## N at the Σ7 (321)[-111] symmetric tilt grain boundary in fcc Cu, 1.05 solute atoms per nm²
RPBE results
remark: the same calculation in r2SCAN missed its lab check
segregation energy at the most stable site, relative to the most stable site in bulk Cu (negative = bound): -0.46 eV